Crystal	Space group	Method	Remark	Result
(11-20) Ba6CaZr(BO3)6 surface	No. 148	r2SCAN+rVV10	about 1.6 eV more on a face of like energy	semilocal ionization energy 3.96 eV; semilocal EA -0.82 eV
BaSrGaTaO6	No. 216	r²SCAN	-	formation energy per atom -3.0 eV per atom
Li3LaSb2	No. 164	HSE	-	theoretical band gap 0.4 eV
Fe5AsTe3	P4mm	r²SCAN	-	bulk elastic modulus 43 GPa